We ran RPBE on the Ti adatom on the Si-terminated C49 TiSi2(010) surface (ideal cut, lowest-energy termination) (remark: the same calculation in r2SCAN missed its lab check on pure metals' adatoms; its lowest form is Si vacancy plus Ti on Si's site plus 2 × Si adatom; a lower path may exist; this ideal face wouldn't be stable in equilibrium) and found that its TS energy across [100] relative to the unreconstructed defect is 0.28 eV.